First-principles data

* Al₃BP₃As (space group Pmm2): MGGAC (remark: doubtful) conduction-band effective mass 0.33 mₑ
* Ca₂BaCs₂Se₄ (space group C2/m): PBEsol conduction-band effective mass 0.29 mₑ
* Zn₂Hg₂Cd₃Te₇ (space group R3m): r²SCAN conduction-band effective mass 0.05 mₑ
* Ag₂TlCsBr₃Cl (space group P1): r²SCAN+SOC conduction-band effective mass 1.48 mₑ